Formula, Case, Theory, Remark, Result
gaseous Ru(PhEt)(C4H6), name: (butadiene)(ethylbenzene)ruthenium, ωB97M-V//ωB97X-D3(BJ), the ion is at best metastable, C 2p character of the excess-electron orbital in the relaxed anion 75 %; Ru 4d character of the excess-electron orbital in the relaxed anion 14 %; share of the attached electron's orbital in the relaxed anion not accounted for by the isolated atoms' occupied shells 6 %; √⟨r²⟩ of the excess-electron orbital at the anion's equilibrium structure 2.3 Å
"bare CoSi2(111), ending in a Si-Co-Si trilayer", "surface Co atom (bonded to 7 Si, and to Cl of the adsorbate; 0.5 Å below the adsorbate-free surface's top heavy atom) beside reacted BCl3 (split into BCl2 (on Co and Si) and Cl (on Co and Si)), coverage 0.91 per nm²", r2SCAN on r2SCAN+rVV10 geometries, other products may be lower, "Bader effective charge of cobalt in the ground state -0.78 e; Bader charge on core-ionised Co, counting the hole's positive charge -0.54 e"
the second transition state in the aqueous cleavage of the Si-O bond of Si(OH)3-OSiH3 (a cluster model of SiO2) by acid hydrolysis with H3O⁺, "1 further explicit water, etchant at 1 mol/L, associative path; at this point: Si-O breaks and H transfer", ωB97M-V/SMD//B3LYP-D4, -, Si–O(leaving group) Wiberg bond index 0.20; IAO charge on the central Si atom 1.93 e; IAO partial charge of the leaving oxygen atom -0.84 e
L12 Al3Sc, point defect Vac(Al), PBEsol, not checked against measurements, "lowest principal value of the force dipole tensor (positive when it dilates the crystal) -1.2 eV; middle principal value of the elastic dipole tensor P_ij (positive = expands the crystal) -1.2 eV; P_1 (elastic dipole principal values ordered P_1 ≥ P_2 ≥ P_3, positive for dilatation of the crystal) -0.1 eV"